formula & space group & theory & remark & excess enthalpy over a mechanical mixture of I-4m2 HfTiO4 and I-4m2 ZrTiO4 [meV per atom] \\
\hline
HfZrTi2O8 & C222 & PBE & doubtful: the cell and its end members may not have kept one structure & 0.600 \\